Compound	System	Functional	Remark	Result
non-crystalline HfO₂ with an areal fluorine density of 6.7 atoms nm⁻²	reaction MoOCl4 → MoOCl3* + Cl* (with one of the surface's O pulled off it and onto the Mo in the product's settled form), in-plane cell area 1.19 nm², pressure of the gas 10 Pa	transition-state theory on r2SCAN+rVV10	this method missed its lab check on sticking probabilities; a lower path may exist; an unconfirmed saddle; one patch of a glass that a learned potential made; the product can fall back, so it assumes a further step that takes 1 s; the slab has a lower form; with estimated vibrations	lg(r_net / s⁻¹) per site, competing pathways excluded, T = 150 °C 1.5; lg(r_net / s⁻¹) per site, competing pathways excluded, T = 250 °C 3.3; lg(r_net / s⁻¹) per site, competing pathways excluded, T = 350 °C 2.2; lg(r_net / s⁻¹) per site, competing pathways excluded, T = 450 °C 0.2
Si₀.₅Ge₀.₅(100) surface with each dimer's Si bearing OH and its Ge bearing H, on alternate sides of the dimer row	reaction Ge-H* + MoO2Cl2 → Ge-(MoO2Cl2·H)*, in-plane cell area 1.22 nm², pressure of the gas 10 Pa	transition-state theory on rev-vdW-DF2//r2SCAN+rVV10	this method missed its lab check on sticking probabilities; a lower, reacted state exists; one random arrangement of the alloy; the product can fall back, so it assumes a further step that takes 1 s; with estimated vibrations	lg(r_net / s⁻¹) per site, competing pathways excluded, T = 150 °C -6.8; lg(r_net / s⁻¹) per site, competing pathways excluded, T = 250 °C -8.2; lg(r_net / s⁻¹) per site, competing pathways excluded, T = 350 °C -9.2; lg(r_net / s⁻¹) per site, competing pathways excluded, T = 450 °C -9.8
amorphous WO₃ surface bearing 4.1 OH groups per square nanometer, a model of the native oxide on W metal	reaction O-H* + MoCl5 → O-MoCl4* + HCl at a full inhibitor layer of acetic acid (bound by AcOH + OH* → C2H3O2* + H2O; 3.4 per nm²), less one molecule per cell,, in-plane cell area 1.46 nm², pressure of the gas 10 Pa	transition-state theory on r2SCAN+rVV10	not checked against measurements; a product has no bond to the surface, and might desorb; an unconfirmed saddle; may be too low, as electrons probably enter the slab's coarsely sampled conduction band; one patch of a glass that a learned potential made; with estimated vibrations	lg(r_net / s⁻¹) per site, competing pathways excluded, T = 250 °C -4.2; lg(r_net / s⁻¹) per site, competing pathways excluded, T = 400 °C -3.4; lg(r_net / s⁻¹) per site, competing pathways excluded, T = 550 °C -2.8
clean Ru(0001)	reaction [C2H3O2]* + Ru(acac)3 → acac* + [C2H3O2]Ru(acac)2* (Ru(acac)3 = tris(acetylacetonato)ruthenium) at a full inhibitor layer of acetic acid (bound by AcOH → C2H3O2* + ½ H2; 7.6 per nm²), in-plane cell area 1.57 nm², pressure of the gas 10 Pa	transition-state theory on r2SCAN+rVV10	not checked against measurements; a structure isn't fully relaxed; a surface atom is drawn up, over an unknown barrier; from a constrained structure, not a true saddle; the final products' energy is unknown; with estimated vibrations	lg(r_net / s⁻¹) per site, competing pathways excluded, T = 150 °C -69.7; lg(r_net / s⁻¹) per site, competing pathways excluded, T = 250 °C -57.8; lg(r_net / s⁻¹) per site, competing pathways excluded, T = 350 °C -49.6
bare TiN(100)	reaction AlH3(NMe3) → AlH2(NMe3)* + H* (AlH3(NMe3) = trihydrido(trimethylamine)aluminium), 1.16 nm² cell, gas at 10 Pa	transition-state theory on rev-vdW-DF2//r2SCAN+rVV10	this method missed its lab check on sticking probabilities; its electronic state is in doubt; the product can fall back, so it assumes a further step that takes 1 s; with estimated vibrations	lg(r_net / s⁻¹) per site, competing pathways excluded, T = 150 °C -11.1; lg(r_net / s⁻¹) per site, competing pathways excluded, T = 250 °C -9.1; lg(r_net / s⁻¹) per site, competing pathways excluded, T = 350 °C -7.8; lg(r_net / s⁻¹) per site, competing pathways excluded, T = 450 °C -8.0
amorphous SiO₂ with 4.1 OH/nm²	reaction O-[C3H9Si]* + Al(iBu)3 → O-Al(iBu)2* + [C3H9Si]iBu (Al(iBu)3 = triisobutylaluminium) at a full inhibitor layer of (dimethylamino)trimethylsilane (bound by SiMe3(NMe2) + H* → SiC3H9* + C2H7N; 2.8 per nm²), in-plane cell area 1.45 nm², pressure of the gas 10 Pa	transition-state theory on rev-vdW-DF2//r2SCAN+rVV10	not checked against measurements; from a constrained structure, not a true saddle; one patch of a glass that a learned potential made; the slab has a lower form; with estimated vibrations	lg(r_net / s⁻¹) per site, competing pathways excluded, T = 150 °C -24.6; lg(r_net / s⁻¹) per site, competing pathways excluded, T = 250 °C -20.7; lg(r_net / s⁻¹) per site, competing pathways excluded, T = 350 °C -17.9
bare W(110)	reaction Hf(NMe2)4 → Hf(NMe2)3* + NMe2* (Hf(NMe2)4 = tetrakis(dimethylamido)hafnium) at a full inhibitor layer of phenol (bound by phenol → C6H5O* + ½ H2; 2.7 per nm²), 1.48 nm² cell, gas at 10 Pa	transition-state theory on rev-vdW-DF2//r2SCAN+rVV10	not checked against measurements; the product can fall back, so it assumes a further step that takes 1 s; with estimated vibrations	lg(r_net / s⁻¹) per site, competing pathways excluded, T = 150 °C -15.2; lg(r_net / s⁻¹) per site, competing pathways excluded, T = 250 °C -16.0; lg(r_net / s⁻¹) per site, competing pathways excluded, T = 350 °C -16.6
clean Cu(111)	reaction HfCp2Me2 → HfC11H13* + CH3* (HfCp2Me2 = bis(cyclopentadienyl)dimethylhafnium) at a full inhibitor layer of acetylacetone (enol) (bound by Hacac → C5H7O2* + ½ H2; 2.7 per nm²), less one molecule per cell,, in-plane cell area 1.48 nm², pressure of the gas 10 Pa	transition-state theory on optB88-vdW//r2SCAN+rVV10	not checked against measurements; a lower path may exist; from a constrained structure, not a true saddle; the inhibitors move aside, over an unknown barrier; the product can fall back, so it assumes a further step that takes 1 s; with estimated vibrations	lg(r_net / s⁻¹) per site, competing pathways excluded, T = 150 °C -9.0; lg(r_net / s⁻¹) per site, competing pathways excluded, T = 250 °C -10.0; lg(r_net / s⁻¹) per site, competing pathways excluded, T = 350 °C -10.7
hydroxylated m-ZrO₂(1̄11) slab carrying 4.5 bridging OH per nm²	reaction O-H* + MoO2(acac)2 → O-MoO(OH)(acac)2* (MoO2(acac)2 = bis(acetylacetonato)dioxomolybdenum), in-plane cell area 1.33 nm², pressure of the gas 10 Pa	transition-state theory on ωB97M-V//r2SCAN+rVV10	r2SCAN+rVV10 missed its lab check on sticking probabilities; crowded by its periodic images; includes a rearrangement of the surface; other bonds change too; the product can fall back, so it assumes a further step that takes 1 s; with estimated vibrations	lg(r_net / s⁻¹) per site, competing pathways excluded, T = 150 °C -6.7; lg(r_net / s⁻¹) per site, competing pathways excluded, T = 250 °C -3.0; lg(r_net / s⁻¹) per site, competing pathways excluded, T = 350 °C -2.5; lg(r_net / s⁻¹) per site, competing pathways excluded, T = 450 °C -4.5
hydroxylated rutile SnO2(110), with 4.7 terminal OH and 4.7 bridging OH per nm²	reaction Ru(tmm)(CO)3 → Ru(tmm)(CO)2* + CO (Ru(tmm)(CO)3 = tricarbonyl(trimethylenemethane)ruthenium) at a full inhibitor layer of (dimethylamino)trimethylsilane (bound by SiMe3(NMe2) + H* → SiC3H9* + C2H7N; 2.3 per nm²), less one molecule per cell,, 1.29 nm² cell, gas at 10 Pa	transition-state theory on optB88-vdW//r2SCAN+rVV10	not checked against measurements; an unconfirmed saddle; sensitive to the slab's thickness; with estimated vibrations	lg(r_net / s⁻¹) per site, competing pathways excluded, T = 150 °C -9.6; lg(r_net / s⁻¹) per site, competing pathways excluded, T = 250 °C -7.8; lg(r_net / s⁻¹) per site, competing pathways excluded, T = 350 °C -6.5
clean Pt(111)	reaction [C4H7O]* + Hf(NMe2)4 → NMe2* + [C4H7O]Hf(NMe2)3* (Hf(NMe2)4 = tetrakis(dimethylamido)hafnium) at a full inhibitor layer of butanal (bound by butanal → C4H7O* + ½ H2; 5.4 per nm²), less one molecule per cell,, in-plane cell area 1.67 nm², pressure of the gas 10 Pa	transition-state theory on r2SCAN+rVV10	not checked against measurements; from a constrained structure, not a true saddle; the product can fall back, so it assumes a further step that takes 1 s; the reference layer relaxed to a lower form; with estimated vibrations	lg(r_net / s⁻¹) per site, competing pathways excluded, T = 150 °C -18.0; lg(r_net / s⁻¹) per site, competing pathways excluded, T = 250 °C -18.1; lg(r_net / s⁻¹) per site, competing pathways excluded, T = 350 °C -18.1
Cu2O(100) with 5.6 bridging OH per nm² (a model of copper's native oxide), carrying the product of O-H* + Ru(EtCp)(NC4H4) → O-Ru(EtCp)* + pyrrole	reaction Ru(EtCp)* + H2 → RuH* + EtCpH, in-plane cell area 1.43 nm², pressure of the gas 10 Pa	transition-state theory on HSE06-D3(BJ)//r2SCAN+rVV10	not checked against measurements; a spin crossing wasn't calculated; the precursor's own reaction is doubtful; the product can fall back, so it assumes a further step that takes 1 s; with estimated vibrations	lg(r_net / s⁻¹) per site, competing pathways excluded, T = 150 °C -17.7; lg(r_net / s⁻¹) per site, competing pathways excluded, T = 250 °C -16.5; lg(r_net / s⁻¹) per site, competing pathways excluded, T = 350 °C -15.6; lg(r_net / s⁻¹) per site, competing pathways excluded, T = 450 °C -12.9
clean Co(0001)	reaction Ru(tmm)(CO)3 → Ru(tmm)(CO)2* + CO* (Ru(tmm)(CO)3 = tricarbonyl(trimethylenemethane)ruthenium) at a full inhibitor layer of 3-hexyne (bound by hexyne → C6H9* + ½ H2; 3.4 per nm²), in-plane cell area 1.47 nm², pressure of the gas 10 Pa	transition-state theory on rev-vdW-DF2//r2SCAN+rVV10	not checked against measurements; from a constrained structure, not a true saddle; the top is only an upper limit; the top may be a constrained point on the way into the layer; with estimated vibrations	lg(r_net / s⁻¹) per site, competing pathways excluded, T = 150 °C -25.8; lg(r_net / s⁻¹) per site, competing pathways excluded, T = 250 °C -21.1; lg(r_net / s⁻¹) per site, competing pathways excluded, T = 350 °C -17.9
Ge(100)-(2×1), with one H on each dimer atom	reaction Ge-H* + Si2H6 → Ge-SiH2(SiH3)* + H2, 1.28 nm² cell, gas at 10 Pa	transition-state theory on rev-vdW-DF2//r2SCAN+rVV10	this method missed its lab check on sticking probabilities; other bonds change too	lg(r_net / s⁻¹) per site, competing pathways excluded, T = 150 °C -12.9; lg(r_net / s⁻¹) per site, competing pathways excluded, T = 250 °C -10.1; lg(r_net / s⁻¹) per site, competing pathways excluded, T = 350 °C -8.1; lg(r_net / s⁻¹) per site, competing pathways excluded, T = 450 °C -6.7
bare W₂N(001) (tetragonal, β-Mo₂N-type)	reaction MoO2Cl2 → MoO2Cl* + Cl* at a full inhibitor layer of (dimethylamino)trimethylsilane (bound by SiMe3(NMe2) → SiC5H14N* + ½ H2; 2.0 per nm²), in-plane cell area 1.46 nm², pressure of the gas 10 Pa	transition-state theory on rev-vdW-DF2//r2SCAN+rVV10	not checked against measurements; from a constrained structure, not a true saddle; its electronic state is in doubt; the product can fall back, so it assumes a further step that takes 1 s; the slab has a lower form; with estimated vibrations	lg(r_net / s⁻¹) per site, competing pathways excluded, T = 250 °C -1.4; lg(r_net / s⁻¹) per site, competing pathways excluded, T = 400 °C -0.9; lg(r_net / s⁻¹) per site, competing pathways excluded, T = 550 °C -0.6
Si(100)(2×1) saturated with one NH₂/H pair per dimer (all NH₂ on one side of the row)	reaction Ru(tmm)(CO)3 → Ru(tmm)(CO)2* + CO (Ru(tmm)(CO)3 = tricarbonyl(trimethylenemethane)ruthenium), in-plane cell area 1.18 nm², pressure of the gas 10 Pa	transition-state theory on ωB97M-V//r2SCAN+rVV10	r2SCAN+rVV10 missed its lab check on sticking probabilities	lg(r_net / s⁻¹) per site, competing pathways excluded, T = 150 °C -14.2; lg(r_net / s⁻¹) per site, competing pathways excluded, T = 250 °C -11.5; lg(r_net / s⁻¹) per site, competing pathways excluded, T = 350 °C -9.6; lg(r_net / s⁻¹) per site, competing pathways excluded, T = 450 °C -8.2